formula	symmetry	case	theory	result	experiment
K2CuMn2(SH)S3	Cm	-	r²SCAN	ρ 2.99 g cm⁻³; energy relative to competing phases 31 meV atom⁻¹; atomization energy per atom 3.61 eV per atom	-
LiAl$_{2}$H$_{7}$	#15	-	r²SCAN	rigidity modulus 41 GPa; modulus of elasticity in tension 92 GPa	-
Ti$_{5}$Mn$_{4}$Ga	#123	-	PBEsol	formation energy -0.32 eV per atom	-
gamma-Ca$_{2}$SiO$_{4}$	-	-	r²SCAN	magnetic moment 0.00 μB per atom	-
Co$_{2}$Pd$_{3}$Zn$_{4}$	#139	-	r²SCAN	formation energy -0.38 eV per atom	-
RbNbO$_{3}$	#194	-	r²SCAN	calculated energy gap 2.12 eV	-
SrB$_{4}$O$_{7}$	#31	-	HSE06	formation energy -2.73 eV per atom	formation enthalpy -3332.6 kJ/mol, or -2.8783 eV/atom (orthorhombic, 298 K)
Ti2V3P5	Cmcm	-	r2SCAN+rVV10	cell volume per atom 14.8 Å3/atom	-
Sr$_{4}$Tc$_{5}$O$_{15}$	#166	-	r²SCAN	rigidity modulus 93 GPa; modulus of elasticity in tension 241 GPa	-
Sn$_{4}$Si	#15	-	r²SCAN	ρ 5.22 g cm⁻³; energy relative to competing phases 77 meV atom⁻¹; atomization energy per atom 3.47 eV per atom; total DOS at the Fermi energy 0.07 per eV per atom	-
Nb$_{2}$CoPd$_{5}$	#115	double counting: fixed, bands: r2scan, kelvin: 600	r2SCAN+DMFT at 600 K with a fixed double counting	magnetic-ion PDOS normalized to the total DOS at the poorer DMFT gap edge (0 when the gap is absent or determined by a wide band) 0.00 %	-
CsKCoH$_{3}$	#2	-	r²SCAN	formation energy -0.14 eV per atom	-